Simulation summary

Task: estimate the HSE06 result for NbBO4 (I-4).
Answer: calculated band gap E_g 6.07 eV

Task: estimate the r2SCAN result for Ag3P2O8 (P1).
Answer: occupation n_4d per Ag atom 9.5, occupied Ag 4d band centre relative to the VBM -2.83 eV, occupation n_3p per P atom 1.1, occupied P 3p band centre relative to the VBM -5.46 eV, occupation n_2p per O atom 5.0 and occupied O 2p band centre relative to the VBM -3.55 eV